At the DFT-LDA level, KHSO3 (space group P-1) shows a mean atomic volume of 11.8 Å³/atom. According to GGA-PBEsol, Nb7Co6 (space group R-3m) (at 8 GPa) has a mean atomic volume of 13.4 Å³/atom.